r²SCAN predicts that triclinic NbSi7N8O4 (P1) (distant pair) (remark: doubtful: the cell isn't fully relaxed) has a net spin moment of the cell of 2 μB, a largest spin moment on one atom of 0.484 μB and an interaction energy of the pair (negative for attraction) of -0.453 eV. r²SCAN gives a neutral Pd-on-In antisite (14-fold site) in CaPd6In6 (C2/m) (26-atom cell) a mean outward shift of the defect site's first shell of neighbours of -0.049 Å and a largest shift of a host atom of 0.221 Å. BEEF-vdW gives the orthorhombic In2IrBa (0 0 1) surface (Cmcm) (16.1 Å slab) a work function of 3.73 eV. MEAM (force field) gives tetragonal Ni4Co (I4/m) a bulk modulus of 194 GPa. r2SCAN+D3(BJ) gives neutral indium on the tellurium site (site 2 of 2) in monoclinic In8Te2Se3S3 (Pm) (supercell size: 32 atoms) (remark: doubtful) a net spin moment of the cell of 0.333 μB and a largest spin moment on one atom of 0.034 μB. r²SCAN predicts that monoclinic SnBi2FeO6 (P21/c) has a largest spin moment on one atom of 3.527 μB. r2SCAN+D3(BJ)-ATM predicts that WVO4 (I41md) has a density of states within about 0.4 eV of the Fermi level of 0.352 states/eV per atom. r²SCAN predicts that cubic Ir2Ba (P4332) has a volume of 25.6 Å³ per atom. r²SCAN predicts that the cubic GaNiPtRh (1 1 0) surface (F-43m) (6.3 Å slab) has a net moment of 0.40 μB per atom. PET-OMat-S (machine-learned potential) gives Cl substituting for Se in Cu2ZnSnSe4 (I-42m) (1 in 16) a substitution energy of -0.20 eV. LDA gives In substituting for Ge in Cd2GeAs4 (Pnma) (1 in 4) (remark: doubtful: it includes the strain energy of another functional's geometry) a substitution energy of 0.28 eV. HSE06 gives the rhombohedral LaNa3Cl6 (11-20) surface (R-3) (7.0 Å slab) a theoretical band gap of 6.24 eV. r²SCAN gives tetragonal Au8Ni4Ba (I4/mmm) a lattice constant a of 9.138 Å and a lattice constant c of 5.270 Å. r²SCAN predicts that a neutral barium-site vacancy in monoclinic SnPt6Ba2Ge (C2/m) (30-atom simulation cell, with respect to the elemental phases) has a defect formation energy of 4.59 eV. HSE12s predicts that an indium-for-silicon substitution (4-fold site) in orthorhombic AlRh4Ca2Si3 (C222) (on 1 of 9 sublattice sites) has a density of states within about 0.4 eV of the Fermi level of 0.326 states/eV per atom. r2SCAN+rVV10 gives the trigonal PbRaTeO6 (11-20) surface (P312) (11.0 Å slab) a theoretical smallest direct gap of 1.932 eV.